Computed values

Formula; Space group; System; Method; Remark; Result
CuIn; P63/mmc; neutral B interstitial, 24-atom cell; r²SCAN+SOC; doubtful; density of states N(E) averaged over approximately EF ± 0.4 eV 0.322 states/eV per atom
Ta2Mo2C3; P-1; neutral Ta-on-Mo antisite, 28-atom cell; PBEsol; -; density of states N(E) averaged over approximately EF ± 0.4 eV 0.381 states/eV per atom
Y2Cu2Ga; C2/m; Vac_Y⁰ center, 35-atom host supercell; r²SCAN+SOC; -; density of states N(E) averaged over approximately EF ± 0.4 eV 0.652 states/eV per atom
Co2HfSi2; I4/mmm; Mg_Co center, 1/10 substitution; r2SCAN; -; density of states N(E) averaged over approximately EF ± 0.4 eV 0.492 states/eV per atom
CaFeIrP2; I-4m2; S_P center, 1/10 substitution; HSE06; -; density of states N(E) averaged over approximately EF ± 0.4 eV 0.283 states/eV per atom
Fe3Co4Pd3; P3m1; Cu substituting for Pd (site 3 of 3), 11.1% Cu; PBEsol; -; "density of states N(E) averaged over approximately EF ± 0.4 eV 1.111 states/eV per atom; spin polarization near the Fermi level -56.26 %; maximum atom-resolved spin moment 2.624 Bohr magnetons"
Ni5Al; Cmmm; Zn_Al center, 1/6 substitution; HISS; -; "density of states N(E) averaged over approximately EF ± 0.4 eV 0.237 states/eV per atom; spin polarization near the Fermi level -10.62 %; net spin magnetic moment per cell 18.66 Bohr magnetons; maximum atom-resolved spin moment 0.877 Bohr magnetons"
Ba4CaAl5Sn; P-6m2; neutral Ba vacancy (14-fold site), 33-atom cell; LDA; -; density of states N(E) averaged over approximately EF ± 0.4 eV 0.482 states/eV per atom
RhSi2; C2/m; Pt substituting for Rh, 1 in 12; r2SCAN; doubtful; density of states N(E) averaged over approximately EF ± 0.4 eV 0.218 states/eV per atom
CoNi3CuAl5; P4mm; Zn substituting for Ni (site 1 of 3), 1 in 12; r2SCAN; -; "density of states N(E) averaged over approximately EF ± 0.4 eV 0.331 states/eV per atom; spin polarization near the Fermi level 4.36 %; maximum atom-resolved spin moment 0.715 Bohr magnetons"
CaRuCoSi2; I-4m2; -; r²SCAN-L; -; density of states N(E) averaged over approximately EF ± 0.4 eV 0.494 states/eV per atom
CoNi3Ge2Si2; Amm2; -; r2SCAN; -; density of states N(E) averaged over approximately EF ± 0.4 eV 0.234 states/eV per atom
TiNbMoCo; F-43m; -; HISS; -; density of states N(E) averaged over approximately EF ± 0.4 eV 0.294 states/eV per atom
TiPdIn; P6_3/mmc; N_i⁰ center, 36-atom host supercell; PBEsol; -; density of states N(E) averaged over approximately EF ± 0.4 eV 0.672 states/eV per atom
YZrN2; P4/mmm; Zr_Y⁰ center, 32-atom host supercell; mBEEF; -; density of states N(E) averaged over approximately EF ± 0.4 eV 0.247 states/eV per atom
Ir3Rh15Al16Ga2; C2/m; far configuration; PBEsol; -; "density of states N(E) averaged over approximately EF ± 0.4 eV 0.355 states/eV per atom; energy of the pair relative to the two isolated defects 0.003 eV"
CrSnO4; I-4m2; -; optB88-vdW; -; "density of states N(E) averaged over approximately EF ± 0.4 eV 0.288 states/eV per atom; spin polarization near the Fermi level 98.55 %; maximum atom-resolved spin moment 1.932 Bohr magnetons"
Sc3Zr; C2/m; Vac_Zr⁰ center, 32-atom host supercell; PBEsol; -; density of states N(E) averaged over approximately EF ± 0.4 eV 1.486 states/eV per atom
Sb6S2Se2Te5; P-1; neutral Sb-on-Se antisite, 30-atom cell; r²SCAN+D3(BJ); -; density of states N(E) averaged over approximately EF ± 0.4 eV 0.281 states/eV per atom
CaMgAu2; P4/mmm; Mg_Ca⁰ center, 32-atom host supercell; PBEsol; -; density of states N(E) averaged over approximately EF ± 0.4 eV 0.381 states/eV per atom
YAgCu; I4mm; -; mBEEF; -; density of states N(E) averaged over approximately EF ± 0.4 eV 0.382 states/eV per atom
Mg3Ag2Al7; R-3m; Si_Al center (7-fold site), 1/28 substitution; HSE06; doubtful; density of states N(E) averaged over approximately EF ± 0.4 eV 0.279 states/eV per atom
Zr3Pd4; R-3; Zn_Pd center (site 2 of 3), 1/16 substitution; PBEsol; -; density of states N(E) averaged over approximately EF ± 0.4 eV 0.799 states/eV per atom
MoVS3Se; P3m1; Bi_V center (next to 6 S), 1/6 substitution; r²SCAN+D3(BJ); -; "density of states N(E) averaged over approximately EF ± 0.4 eV 0.159 states/eV per atom; spin polarization near the Fermi level 24.59 %; net spin magnetic moment per cell 4.107 Bohr magnetons; maximum atom-resolved spin moment 1.115 Bohr magnetons"
Zr2Pd2Ag2InAl; P-4m2; -; optB88-vdW; -; density of states N(E) averaged over approximately EF ± 0.4 eV 0.436 states/eV per atom
Nb4Cr4CN3; Amm2; Cl_N center (site 2 of 2), 1/6 substitution; PBEsol; -; density of states N(E) averaged over approximately EF ± 0.4 eV 0.465 states/eV per atom
CuAl2-type FeGe2; -; Rh_Ge center, 1/16 substitution; HSE06; -; "density of states N(E) averaged over approximately EF ± 0.4 eV 0.286 states/eV per atom; spin polarization near the Fermi level 4.50 %; net spin magnetic moment per cell 17.78 Bohr magnetons; maximum atom-resolved spin moment 2.675 Bohr magnetons"
Fe2Pd7; Fmmm; -; r2SCAN; -; "density of states N(E) averaged over approximately EF ± 0.4 eV 0.629 states/eV per atom; spin polarization near the Fermi level -52.70 %; maximum atom-resolved spin moment 3.567 Bohr magnetons"
B20 PtAl; -; Bi_Pt center, 1/16 substitution; HSE06; -; density of states N(E) averaged over approximately EF ± 0.4 eV 0.193 states/eV per atom
1T-SiTe2; -; Re_Si center, x_Re = 25%; HSE06; -; density of states N(E) averaged over approximately EF ± 0.4 eV 0.535 states/eV per atom
Ca5Al4; C2/m; Vac_Al⁰ center (next to 2 Al), 36-atom host supercell; HISS; -; density of states N(E) averaged over approximately EF ± 0.4 eV 0.488 states/eV per atom
Ca3Ga4Al2; C2/m; Vac_Ga⁰ center (4-fold site), 27-atom host supercell; LDA; -; density of states N(E) averaged over approximately EF ± 0.4 eV 0.404 states/eV per atom